First-principles data

formula & symmetry & case & theory & remark & ¹⁷⁷Hf Fermi contact hyperfine interaction [MHz] & axial part (A∥ − A$_{iso}$)/2 of the ¹⁷⁷Hf hyperfine tensor [MHz] \\
\hline
HfZrO4 & Pc & Ga on Hf's site next to Si on Hf's site, polar orthorhombic phase, Hf and Zr in alternate (001) planes, charge 0, spin 1/2, about C1 symmetry, nucleus: Hf with 7 O at 2.10 to 2.27 Å, 3.61 Å from the atom with the most spin & PBEsol on HSE06 geometries & a lower, rearranged state exists; the isotropic part lacks core polarization & -9.27 & 0.32 \\
hafnon (hafnium orthosilicate) & - & defect pair of titanium substituting for hafnium and an oxygen vacancy, charge +1, spin 1/2, about Cs symmetry, nucleus: Hf with 8 O at 2.11 to 2.27 Å, 3.62 Å from the atom with the most spin & r²SCAN on HSE06 geometries & hardly checked against measurements for such a metal; the isotropic part lacks core polarization & 9.79 & 0.41 \\
m-hafnium dioxide & - & defect pair of yttrium substituting for hafnium and zirconium substituting for hafnium, charge +1, spin 1, about C1 symmetry, nucleus: Hf with 7 O at 2.06 to 2.18 Å, 2.17 Å from the atom with the most spin & HSE06 hybrid DFT & the isotropic part lacks core polarization & -8.82 & -0.34 \\